Simulation summary

According to r2SCAN+rVV10, the ligand transfer F* + BCl3 → Cl* + BFCl2, which hands Cl to a top Ga atom (originally bonded to 5 F; already with 2 Cl in place of as many F) on GaF3(01-12) at its fivefold site (2.01 nm² slab cell) (remark: this method missed its lab check on barriers; a higher saddle may lie on the way; other bonds change too) has an activation barrier relative to the adsorbed state of 1.98 eV and an Ea,overall (largest rise from any state to a later one, incl. desorption) of 1.98 eV.

According to HSE06-D3(BJ)//r2SCAN+rVV10, the reaction SiH2Cl2(g) → SiHCl2* + H* (dissociative adsorption) at the two atoms of one dimer (bare Si and bare Si) on clean (001) surface of silicon with 2×1 periodicity (in-plane supercell area 2.36 nm²) (remark: r2SCAN+rVV10 missed its lab check on barriers) has an activation barrier relative to the adsorbed state of 0.30 eV and an energetic span of the reaction path (largest rise from any state to a later one) of 0.30 eV.

At the RPBE//r2SCAN+rVV10 level, the reaction F* + H* → HF(g) (recombinative desorption) at the two atoms of one dimer (C-F and C-H) on diamond(001)-2×1, otherwise covered with H (in-plane supercell area 1.01 nm²) (remark: r2SCAN+rVV10 missed its lab check on barriers) shows a barrier height of 3.03 eV and a ΔE‡_rev (adsorbed products) of 0.75 eV.

According to HSE06-D3(BJ)//r2SCAN+rVV10 with a ωB97M-V cluster correction, the etch step (*N)SiF3 + H2S(g) → *NH + SiF3(SH)(g) (H2S breaking the last Si-N back bond; once the site has reacted with 2 HF; the site also has a dative bond) on β-Si3N4(0001) with 6.0 × 10¹⁴ NH2/cm² and 6.0 × 10¹⁴ NH/cm² (A_cell = 1.50 nm²) (remark: r2SCAN+rVV10 missed its lab check on barriers; other bonds change too; the reference surface relaxed to a lower form) has an activation barrier relative to the adsorbed reactants of 1.40 eV, a relative TS energy (separated reactants = 0) of 1.05 eV, a ΔE‡_rev (adsorbed products → TS) of 1.47 eV and an effective activation energy Ea,eff (largest rise from any state to any subsequent state, desorption included) of 1.40 eV.